iPrOH adsorbed on a free monolayer of MoS2, with one top S in 16 missing (molecularly adsorbed at 0.72 per nm²) was studied in r²SCAN+rVV10 (remark: not checked against measurements), where its adsorption energy (negative if bound) equals -0.42 eV.
Within HISS, a Rhᵢ center in 4H-CSi (net spin moment: 2 μB for charge +1, 1 μB for charge 0, metastable defect configuration for charge +1) (remark: such values missed their lab check) is found to have a structural relaxation energy of the q = +1 state from the atomic positions of the q = 0 state of 0.55 eV, a Huang-Rhys parameter for charge state +1, from the relaxed geometry of charge state 0 of 22, an effective vibrational energy ħΩ of the charge +1 state along the +1/0 configuration coordinate of 22 meV, a structural relaxation energy of the q = 0 state from the atomic positions of the q = +1 state of 0.76 eV, a Huang-Rhys parameter for charge state 0, from the relaxed geometry of charge state +1 of 17 and an effective vibrational energy ħΩ of the charge 0 state along the +1/0 configuration coordinate of 42 meV.
A N_O center in monoclinic O₂Zr (P2₁/c) (lowest-energy structure taken separately for each charge) was studied in HSE06 (remark: not checked against measurements), where its change in defect formation energy at -1.5% volumetric strain under hydrostatic deformation, charge state -1, Fermi level at the VBM equals 51 meV, its change in defect formation energy at +1.5% volumetric strain under hydrostatic deformation, charge state -1, Fermi level at the VBM equals -28 meV, its formation enthalpy change of the defect in charge state -1 with -2% equibiaxial strain in the (001) plane, Fermi energy at the valence-band edge equals 193 meV, its formation enthalpy change of the defect in charge state -1 with +2% equibiaxial strain in the (001) plane, Fermi energy at the valence-band edge equals -109 meV, its strain-induced shift in formation energy for charge state q = -1 with E_F at the valence band maximum, uniaxial stress along [100], ε = -1% equals 53 meV and its strain-induced shift in formation energy for charge state q = -1 with E_F at the valence band maximum, uniaxial stress along [100], ε = +1% equals -49 meV.
a free-standing (101) film of 7 cation layers cut from rutile (P42/mnm) GeO2 (bare) was studied in r²SCAN+rVV10 (remark: not checked against measurements), where its ECoN in cation layer 1 from the surface (mean of both sides) equals 4.1, its ECoN in cation layer 2 from the surface (mean of both sides) equals 6.0, its ECoN in cation layer 3 from the surface (mean of both sides) equals 6.0 and its ECoN in cation layer 4 from the surface (mean of both sides) equals 6.0.
Within RPBE//rev-vdW-DF2, the elementary step CCHO* + * → CCO* + H* on Mo(321) (remark: not checked against measurements) is found to have a reaction energy at infinite separation of the adsorbed species of -0.10 eV.
wurtzite GaN with Sr on 4.17% of the cation sites and Sn on 4.17% of the cation sites (stress-free, one quasi-random Ga44Sr2Sn2N48 cell) was studied in HSE06 (remark: not checked against measurements), where its k_t² equals 1.9 %.
the surface reaction CH₃CH_ads → CH₃_ads + CH_ads at the Co/Si-terminated (100) surface of CoSi was studied in rev-vdW-DF2 (remark: not checked against measurements), where its reaction energy at infinite separation of the adsorbed species equals 0.14 eV.
C on O's site next to interstitial H in alpha-Al2O3 (R-3c) (charge -1, C1 symmetry, local vibrational mode: the highest of 4, mainly a stretch of C-H) was studied in r2SCAN, where its mode frequency (harmonic) equals 3206 cm⁻¹, its harmonic frequency with the defect's H replaced by D equals 2344 cm⁻¹ and its harmonic vibrational wavenumber after ¹²C → ¹³C isotopic substitution of the defect's C equals 3197 cm⁻¹.
The recoil ejection of SiCl3 from the surface of Cl/Si(100) at a coverage of 8.5 nm⁻² (substrate initially bare with p(2×2) buckled dimers) (single 3.378 eV recoil event, entire SiCl₃ fragment knocked perpendicularly away from the surface, initially held by 1 Si–Si bond with its Si atom 1.35 Å lower than the highest atom, lateral cell area 1.18 nm², 0 K) was studied in r²SCAN molecular dynamics (remark: may be off, as the trajectory didn't conserve energy well), where its kinetic energy of SiCl₃ along the surface normal at t = 23.68 fs equals 2.81 eV, its kinetic energy of SiCl₃ along the surface normal at t = 51.5 fs equals 1.88 eV, its kinetic energy of SiCl₃ along the surface normal at t = 87.27 fs equals 0.90 eV, its kinetic energy of SiCl₃ along the surface normal at t = 158.82 fs equals 0.10 eV and its kinetic energy of SiCl₃ along the surface normal at t = 425.12 fs equals 0.03 eV.
Within HSE06 ΔSCF on r²SCAN+rVV10 geometries, a C atom (in CO2; bonded to 2 O, and to O of the surface) of reacted CO2 (inserted into a surface Si-O bond) on amorphous SiO₂ with a surface OH density of 4.1 nm⁻² (0.69 nm⁻² coverage) (remark: its lab check passed, but had no case like this; one small patch, and a learned potential made the glass; the surface is metastable, as it has a lower form; other products may be lower; less sure, as electrons probably drifted into a level that the hole pulls down) is found to have a C 1s binding energy (referenced to the vacuum level of the adsorbate-free surface, calibrated to one measured line) of 297.01 eV.
Within r²SCAN+rVV10, a freestanding (010)-oriented HfO₂ thin film 3 cation layers thick, cut from the ferroelectric orthorhombic Pca2_1 phase (bulk polarization along c, pristine surfaces) (remark: not checked against measurements; it may have no barrier to the lower form; only metastable) is found to have a surface energy γ (mean of both faces) of 2.67 J/m2, a ΔE_tot w.r.t. the bulk P21/c phase of 1507.2 meV per cation, a ΔE above the lowest-energy configuration found for the same film of 452 meV per cation and an absolute vacuum-level difference between the two surfaces of 0.23 eV.
an intermediate of the gas-phase ligand exchange Ir(acac)(CO)2 + SiH(CH3)3 → IrH(CO)2 + Si(CH3)3(OC(CH3)(CHC(CH3)(O))) (singlet, whose only reacting bonds are the old Ir-O and the new Ir-H; acac: acetylacetonate) was studied in ωB97X-D3(BJ), where its interatomic distance R(Ir-O) for the bond cleaved during the reaction equals 2.07 Å, its bond order (Mayer) of the Ir–O bond broken on going from reactants to products equals 0.69, its interatomic distance R(Si-H) for the bond cleaved during the reaction equals 2.70 Å, its bond order (Mayer) of the Si–H bond broken on going from reactants to products equals 0.06, its d(Ir–H) for the bond formed by the reaction equals 1.61 Å and its Mayer bond index of the Ir-H bond that the reaction creates equals 0.83.
Within PBE0-D3(BJ)//ωB97X-D3(BJ), gaseous Mg(OH)(OiPr) (name: hydroxo(isopropoxo)magnesium) (remark: not checked against measurements) is found to have a vertical ionization energy of 9.12 eV, an adiabatic ionization energy of 8.73 eV, an adiabatic electron affinity (AEA) of 0.51 eV and an anion vertical detachment energy of 1.27 eV.
A vanadium-on-Ga substitution in ZB AsGa (neutral defect with 2 unpaired electrons, concentration 1 × 10²⁰ cm⁻³, T = 300 K, RTA) was studied in HSE06 (partly with r²SCAN force constants) + T-matrix and Boltzmann transport (remark: the same calculation in r2SCAN missed its lab check; leaves out scattering by the defect's spin or reorientation; from a small supercell, whose images affect the defect strongly), where its ν at 50% cumulative κ_L equals 1.7 THz and its cutoff phonon mean free path for 50% accumulation of κ_lat equals 170 nm.
Within PBEsol (partly with r²SCAN force constants) + T-matrix and Boltzmann transport, Sb on Zn's site in ZnInGaO4 (R3m) (ordered model, charge +3, no free-carrier scattering, 1e20 defects/cm³) (remark: the same calculation in r2SCAN missed its lab check on dopants that give free carriers; the real, disordered material conducts heat much less well) is found to have a mean phonon-defect scattering rate τ⁻¹ at 0.5 THz from the mass perturbation V_M alone of 0.0043 ns⁻¹, a mean phonon-defect scattering rate τ⁻¹ at 1 THz from the mass perturbation V_M alone of 0.082 ns⁻¹, a mean phonon-defect scattering rate τ⁻¹ at 1.5 THz from the mass perturbation V_M alone of 0.57 ns⁻¹, a mean phonon-defect scattering rate τ⁻¹ at 2 THz from the mass perturbation V_M alone of 4.3 ns⁻¹, a mean phonon-defect scattering rate τ⁻¹ at 3 THz from the mass perturbation V_M alone of 39 ns⁻¹ and a mean phonon-defect scattering rate τ⁻¹ at 4 THz from the mass perturbation V_M alone of 30 ns⁻¹.
Within RPBE//rev-vdW-DF2, the reaction CH3CH2OH* → CH3CHOH* + H* on Rh(111) precovered with 9.9 CO per nm² (1.01 nm² cell) (remark: the barrier may be too high, as the path starts above the reactants' lowest state; the barrier may be too low, as DFT didn't follow the whole path; the reactant is unbound in this method, so this means little) is found to have a transition-state energy relative to the adsorbed reactant of 0.67 eV.
t-HfO₂:Mg (P42/nmc) with 3.12% Mg on the cation sublattice and 1.56% charge-compensating V_O on the O sublattice (polar-phase (111) in-plane lattice, ε_∥ = 0%, this phase in its lowest-energy epitaxial orientation, single quasirandom Hf₃₁MgO₆₃ supercell) was studied in r²SCAN+rVV10 (remark: the tetragonal cell is distorted, and is tetragonal only on average), where its ECN(Mg) equals 5.0, its mean bond distance of Mg to its bonded neighbours equals 2.063 Å, its ECN(Hf) equals 6.6, its mean bond distance of Hf to its bonded neighbours equals 2.130 Å, its ECN(O) equals 3.4 and its mean bond distance of O to its bonded neighbours equals 2.131 Å.
Within r2SCAN, zinc- and tantalum-codoped wurtzite AlN, with 25% and 12.5% of cation sites occupied, respectively (no applied stress, one quasirandom Al₃₀Zn₁₂Ta₆N₄₈ supercell, single-domain homogeneous reversal by way of the h-BN-type structure) (remark: the same calculation in r2SCAN+rVV10 missed its lab check; real films switch at far lower fields) is found to have an intrinsic coercive field for forward switching, from the steepest slope of the energy path of 21.1 MV/cm and an intrinsic coercive field from the maximum slope of the switching path, backward of 20.9 MV/cm.
GaAs (F-43m) with a substitutional magnesium concentration of 1.4×10²¹ cm⁻³ (6.25% of the gallium sublattice) (neutral dopants arranged periodically, fixed undoped r2SCAN cell, without spin-orbit interaction) was studied in LAK on r²SCAN geometries (remark: not checked against measurements), where its host-core-aligned shift of the valence band maximum (VBM) with doping equals 0.092 eV, its spectral weight retained by the valence band edge equals 97 %, its percentage contribution of magnesium to the valence band maximum (VBM) equals 0.8 %, its ΔE_C on doping (host-core aligned) equals 0.161 eV, its unfolded weight at the conduction band edge E_c equals 90 % and its magnesium character of the conduction band edge equals 0.3 %.
gaseous Au(PH3) (name: (phosphine)gold) was studied in r²SCAN-D4//ωB97X-D3(BJ) (remark: not checked against measurements), where its vertical ionization energy equals 6.91 eV, its adiabatic ionization energy equals 6.72 eV, its vertical electron affinity EA_v equals 0.75 eV, its adiabatic electron affinity (AEA) equals 1.40 eV and its anion vertical detachment energy equals 2.33 eV.
Within r²SCAN+rVV10, rutile TiO2 with 1 In for Ti and 1 V for Ti in 8 formula units (lowest arrangement found, stress-free, space group P1, the ideal rutile cell's axes a ≤ b) (remark: not checked against measurements) is found to have an a of 4.635 Å, a b-axis length of 4.639 Å, a unit-cell dimension c of 2.983 Å, a V_cell/Z of 32.06 Å³ and a maximum lattice angle deviation from 90° of 0.4 deg.
Within rev-vdW-DF2, the dissociation of adsorbed CH₃CH₂CH₃ into adsorbed CH₃CHCH₃ and H on the N/Ti-terminated TiN(100) surface is found to have a breaking C-H bond distance at the TS of 1.65 Å, a magnitude of the imaginary frequency at the transition state in the rigid-slab approximation of 230 cm⁻¹, a total net Bader charge of the adsorbed species in the TS geometry of -0.14 e and a ΔE_ZPE‡ for the forward reaction of -0.13 eV.
Within PBE0-D3(BJ), the gas-phase reaction PMe2(hmds) → PMe2 + hmds (hmds: bis(trimethylsilyl)amido) (remark: not checked against measurements) is found to have a DH_298 (bond dissociation enthalpy) of 328.7 kJ mol⁻¹ and a reaction entropy at 298 K and 1 bar of 218 J/(mol K).
A Clᵢ center in ceria (CeO₂) (Fm3̄m) was studied in r²SCAN with HSE06 band edges (remark: a lower state may be missing; r2SCAN misplaces the host's 4f levels; an unsure finite-size correction; the host's gap may be too narrow), where its E(+5/+3) - E_VBM equals 0.50 eV and its E_CBM - E(+5/+3) equals 3.12 eV.
Within PBEsol on HSE06 geometries, the V_P–V_Ga center in 3C-GaP (spin-1/2 center with charge +1, near-Cs symmetry) is found to have a total gallium spin population of 0.12 electrons and a total phosphorus spin population of 0.88 electrons.
An In atom (bonded to 5 O at 2.07 to 2.21 Å) in a-In–Ga–Zn–O with cation ratio In:Ga:Zn = 1:1:4 (quenched sample no. 2, free of defects) was studied in r²SCAN with semicore states (remark: such values missed their lab check, which had only other elements; a learned potential made the glass), where its C_Q (e²qQ/h) of ¹¹⁵In equals -242 MHz.
Within transition-state theory on PBEsol with r²SCAN+rVV10's prefactor, an adsorbed Rh monomer at a type-B step (triangular microfacet) on Cu(111) (remark: the same calculation in r2SCAN+rVV10 missed its lab check on barriers; the adatom is metastable, as it's lower once it enters or rearranges the surface) is found to have a rate constant k(25 °C) per path for descent of the step by hopping of 6.6e-06 s⁻¹, a rate constant k(100 °C) per path for descent of the step by hopping of 0.022 s⁻¹, a rate constant k(250 °C) per path for descent of the step by hopping of 230 s⁻¹ and a rate constant k(400 °C) per path for descent of the step by hopping of 39000 s⁻¹.
Within HSE06, vacancy-compensated Pb-doped HfO₂ (monoclinic, P21/c) with 6.25% Pb on cation sites and 3.12% vacancies on O sites (fully relaxed Hf₃₀Pb₂O₆₂ supercell, one special quasi-random structure) (remark: not checked against measurements) is found to have a calculated band gap E_g (counting any defect levels) of 4.10 eV.
Within r²SCAN-D4//ωB97X-D3(BJ), the gas-phase dissociative ionization e⁻ + SiHEt3 → SiEt3 + H⁺ + 2 e⁻ (remark: not checked against measurements) is found to have a thermochemical onset at 0 K of 17.41 eV.
Within transition-state theory on r²SCAN+rVV10, the reaction Hf(NMe2)4 → C8H23HfN4* + H* (by C-H scission; Hf(NMe2)4 = tetrakis(dimethylamido)hafnium) at a full inhibitor layer of HCOOH (bound by HCOOH → CHO2* + ½ H2; 7.4 per nm²), less one molecule per cell, on W(110) (clean surface) (1.48 nm² periodic slab, gas held at 10 Pa) (remark: not checked against measurements; assumes that the H is carried off; with estimated vibrations) is found to have a log10 of net reaction events per site per second at 150 °C, disregarding competing reactions of -6.8, a log10 of net reaction events per site per second at 250 °C, disregarding competing reactions of -6.8 and a log10 of net reaction events per site per second at 350 °C, disregarding competing reactions of -6.8.
A Mg_C center in diamond (C) (lowest-energy structure taken separately for each charge) was studied in HSE06, where its change in defect formation energy at -1.5% volumetric strain under hydrostatic deformation, charge state -1, Fermi level at the VBM equals 481 meV, its change in defect formation energy at +1.5% volumetric strain under hydrostatic deformation, charge state -1, Fermi level at the VBM equals -474 meV, its change in defect formation energy at -2% biaxial strain in the (001) plane, most favorable orientation, charge state -1, Fermi level at the VBM equals 913 meV, its change in defect formation energy at +2% biaxial strain in the (001) plane, most favorable orientation, charge state -1, Fermi level at the VBM equals -1422 meV, its formation enthalpy change of the defect in charge state -1 with uniaxial loading along [110] to -1% strain, preferred orientation, Fermi energy at the valence-band edge equals 177 meV and its formation enthalpy change of the defect in charge state -1 with uniaxial loading along [110] to +1% strain, preferred orientation, Fermi energy at the valence-band edge equals -373 meV.
Within RPBE + transition-state theory with r²SCAN vibrations, a V_Si center in Pd₂Si (P6̄2m) (remark: the same calculation in r2SCAN missed its lab check on diffusion in compounds; the vibrations may not be converged with the k-points; a lower path may exist; the crystal distorts easily, so it may depend on the cell; may be far off, as the crystal is nearly unstable) is found to have a log₁₀(D_d / cm² s⁻¹) of the defect itself at 300 °C, perpendicular to the c axis of -18.8.